First-principles data

* amorphous HfO2 with 6.7 OH per nm², surface O atom (bonded to 2 Hf, and to Si of the adsorbate; 1.3 Å below the adsorbate-free surface's top heavy atom) beside intact adsorbed SiMeCl3, coverage 0.84 per nm²: r²SCAN+rVV10 (remark: one small patch, and a learned potential made the glass; at best metastable, as a reacted form is lower; a bond of the surface opens) shortest bond length O-Hf 2.14 Å, longest bond length O-Hf 2.23 Å, bond length O-Si (to the adsorbate) 1.64 Å